1. PdPt3Zn4 (space group P4/mmm): HSE volume 14.2 Å^3/atom